Computed values

formula  system  theory  remark  result
uncovered (111) face of copper  Cl atom (bonded to Al, and to Cu of the surface) of intact adsorbed AlMe2Cl, areal coverage of 1.14 per square nanometer  RPBE ΔSCF on r²SCAN+rVV10 geometries  its lab check passed, but had no case like this  Cl 2p3/2 XPS peak position on a Fermi-referenced binding-energy scale calibrated with one measured line 198.51 eV
clean α-Al<sub>2</sub>O<sub>3</sub>(0001) slab  Cl atom (bonded to Zr, and to Al of the surface; Cl-Zr 2.58 Å, Cl-surface Al 2.29 Å) of intact adsorbed ZrCl4, areal coverage of 0.73 per square nanometer  PBEsol ΔSCF on r²SCAN+rVV10 geometries  its lab check passed, but had no case like this  Cl 2p3/2 binding energy (referenced to the vacuum level of the adsorbate-free surface, calibrated to one measured line) 205.07 eV
bare Mo(110)  Cl atom (in Cl4Ta; bonded to Ta, and to Mo of the surface; one of 2 alike) of the adsorbed product of the step TaCl5 → TaCl4* + Cl*, coverage 0.89 per nm²  RPBE ΔSCF on r²SCAN+rVV10 geometries  its lab check passed, but had no case like this; the product may have lower forms  Cl 2p3/2 XPS peak position on a Fermi-referenced binding-energy scale calibrated with one measured line 199.11 eV
amorphous SiO<sub>2</sub> surface with OH at an areal density of 4.1 nm⁻²  Cl atom (bonded to Hf; accepting an H bond from O; one of 4 alike) of intact adsorbed HfCl4, areal coverage of 0.69 per square nanometer  PBEsol ΔSCF on r²SCAN+rVV10 geometries  its lab check passed, but had no case like this; one small patch, and a learned potential made the glass; the surface is metastable, as it has a lower form  Cl 2p3/2 binding energy (referenced to the vacuum level of the adsorbate-free surface, calibrated to one measured line) 204.16 eV
p(2×2) asymmetric-dimer reconstruction of clean Si(100)  Cl atom (in Cl4Ta; bonded to Ta, and to Si of the surface) of reacted TaCl5 (split into Cl4Ta (on Si) and Cl (on Si)), areal coverage of 0.85 per square nanometer  PBEsol ΔSCF on r²SCAN+rVV10 geometries  its lab check passed, but had no case like this; other products may be lower  Cl 2p3/2 binding energy (referenced to the vacuum level of the adsorbate-free surface, calibrated to one measured line) 204.54 eV
uncovered (0001) face of ruthenium  Cl atom (in Cl4Ta; bonded to Ta, and to Ru of the surface; one of 3 alike) of the adsorbed product of the step TaCl5 → TaCl4* + Cl*, areal coverage of 0.99 per square nanometer  RPBE ΔSCF on r²SCAN+rVV10 geometries  its lab check passed, but had no case like this; the product may have lower forms  Cl 2p3/2 XPS peak position on a Fermi-referenced binding-energy scale calibrated with one measured line 198.86 eV
bare CoSi<sub>2</sub>(111) slab whose topmost trilayer is Si–Co–Si  Cl atom (in Cl3Hf; bonded to Hf) of reacted HfCl4 (split into Cl3Hf (on Co and Si) and Cl (on Co and Si)), areal coverage of 0.91 per square nanometer  RPBE ΔSCF on r²SCAN+rVV10 geometries  its lab check passed, but had no case like this; other products may be lower  Cl 2p3/2 XPS peak position on a Fermi-referenced binding-energy scale calibrated with one measured line 198.34 eV
uncovered (111) face of platinum  Cl atom (in ClMoO2; bonded to Mo) of the adsorbed product of the step MoO2Cl2 → MoO2Cl* + Cl*, areal coverage of 0.94 per square nanometer  PBEsol ΔSCF on r²SCAN+rVV10 geometries  its lab check passed, but had no case like this; the program warned about the relaxation's electronic state; the product may have lower forms  Cl 2p3/2 XPS peak position on a Fermi-referenced binding-energy scale calibrated with one measured line 198.26 eV
gaseous gallium monochloride (GaCl)  Cl atom (bonded to Ga), isolated molecule  HSE06 ΔSCF on r²SCAN+rVV10 geometries  its lab check passed, but lacked some of these elements  Cl 2p3/2 BE (vs. E<sub>vac</sub>, one-point calibration to experiment) 204.89 eV; chemical shift ΔE<sub>b</sub> of the chlorine 2p3/2 binding energy relative to chlorine bonded to hydrogen in HCl vapour -2.50 eV
Ir(111)-(2×2) with 0.25 ML of O in fcc sites  Cl atom (bonded to Ir of the surface; one of 3 alike) of reacted GeCl4 (split into ClGe (on Ir) and 3 × Cl (on Ir)), areal coverage of 0.98 per square nanometer  r²SCAN ΔSCF on r²SCAN+rVV10 geometries  its lab check passed, but had no case like this; other products may be lower  Cl 2p3/2 XPS peak position on a Fermi-referenced binding-energy scale calibrated with one measured line 196.88 eV
uncovered (111) face of rhodium  Cl atom (bonded to Si; one of 2 alike) of intact adsorbed Si2Cl6, areal coverage of 1.01 per square nanometer  PBEsol ΔSCF on r²SCAN+rVV10 geometries  its lab check passed, but had no case like this; at best metastable, as a reacted form is lower; a charge-transfer final state, so the main line may lie higher  Cl 2p3/2 XPS peak position on a Fermi-referenced binding-energy scale calibrated with one measured line 199.67 eV
clean NiAl(110) surface  Cl atom (bonded to Ta, and to Al of the surface; one of 4 alike) of intact adsorbed TaCl5, areal coverage of 1.08 per square nanometer  PBEsol ΔSCF on r²SCAN+rVV10 geometries  its lab check passed, but had no case like this  Cl 2p3/2 XPS peak position on a Fermi-referenced binding-energy scale calibrated with one measured line 198.96 eV
clean RuAl(110) surface  Cl atom (bonded to Si, and to Ru of the surface) of intact adsorbed SiMe3Cl, areal coverage of 1.00 per square nanometer  PBEsol ΔSCF on r²SCAN+rVV10 geometries  its lab check passed, but had no case like this; at best metastable, as a reacted form is lower  Cl 2p3/2 XPS peak position on a Fermi-referenced binding-energy scale calibrated with one measured line 199.88 eV
β-Si3N4(0001) with 6.0 OH and 6.0 NH per nm²  Cl atom (bonded to Hf; accepting an H bond from N, accepting an H bond from O; one of 4 alike) of intact adsorbed HfCl4, coverage 0.67 per nm²  PBEsol ΔSCF on r²SCAN+rVV10 geometries  its lab check passed, but had no case like this; the surface is metastable, as it has a lower form; a bond of the surface opens  Cl 2p3/2 binding energy (referenced to the vacuum level of the adsorbate-free surface, calibrated to one measured line) 204.43 eV
amorphous InGaZnO<sub>4</sub> surface with OH at an areal density of 6.9 nm⁻²  Cl atom (bonded to Zr; accepting an H bond from O; Cl-Zr 2.59 Å; one of 3 alike) of intact adsorbed ZrCl4, areal coverage of 0.86 per square nanometer  r²SCAN ΔSCF on r²SCAN+rVV10 geometries  its lab check passed, but had no case like this; one small patch, and a learned potential made the glass; the surface is metastable, as it has a lower form; a bond of the surface opens  Cl 2p3/2 binding energy (referenced to the vacuum level of the adsorbate-free surface, calibrated to one measured line) 202.67 eV
clean m-HfO<sub>2</sub>(-111)  Cl atom (in Cl2Hf; bonded to Hf, and to Hf of the surface) of the adsorbed product of the step HfCl3* → HfCl2* + Cl* (earlier: HfCl4 dissociates at its bond to Cl), areal coverage of 0.76 per square nanometer  PBEsol ΔSCF on r²SCAN+rVV10 geometries  its lab check passed, but had no case like this; the product may have lower forms  Cl 2p3/2 binding energy (referenced to the vacuum level of the adsorbate-free surface, calibrated to one measured line) 203.80 eV
clean (010)-oriented NiSi surface (Pnma convention, b shorter than a and c)  Cl atom (bonded to Al, and to Si of the surface) of intact adsorbed AlCl3, areal coverage of 0.89 per square nanometer  RPBE ΔSCF on r²SCAN+rVV10 geometries  its lab check passed, but had no case like this; the thin slab distorts; the surface is metastable, as it has a lower form  Cl 2p3/2 XPS peak position on a Fermi-referenced binding-energy scale calibrated with one measured line 199.47 eV
clean TiN(100) surface  Cl atom (bonded to Hf, and to Ti of the surface; one of 4 alike) of intact adsorbed HfCl4, areal coverage of 0.86 per square nanometer  r²SCAN ΔSCF on r²SCAN+rVV10 geometries  its lab check passed, but had no case like this  Cl 2p3/2 XPS peak position on a Fermi-referenced binding-energy scale calibrated with one measured line 199.68 eV
uncovered (110) face of tungsten  Cl atom (bonded to B, and to W of the surface; one of 3 alike) of intact adsorbed BCl3, areal coverage of 0.88 per square nanometer  r²SCAN ΔSCF on r²SCAN+rVV10 geometries  its lab check passed, but had no case like this; at best metastable, as a reacted form is lower  Cl 2p3/2 XPS peak position on a Fermi-referenced binding-energy scale calibrated with one measured line 199.70 eV
AlN(0001), with three F for every four top Al atoms  Cl atom (bonded to Al of the surface) of reacted SiCl4 (split into Cl3Si (on F) and Cl (on Al)), coverage 1.00 per nm²  HSE06 ΔSCF on r²SCAN+rVV10 geometries  its lab check passed, but had no case like this; the slab has an unscreened polarization field; the slab's own field lowers the top's lines by roughly 0.55 eV against the substrate's; other products may be lower  Cl 2p3/2 binding energy (referenced to the vacuum level of the adsorbate-free surface, calibrated to one measured line) 205.65 eV
uncovered (111) face of aluminum  Cl atom (in ClMoO2; bonded to Mo) of the adsorbed product of the step MoO2Cl2 → MoO2Cl* + Cl*, areal coverage of 0.91 per square nanometer  r²SCAN ΔSCF on r²SCAN+rVV10 geometries  its lab check passed, but had no case like this; not fully relaxed in its magnetic state; the product may have lower forms  Cl 2p3/2 XPS peak position on a Fermi-referenced binding-energy scale calibrated with one measured line 198.05 eV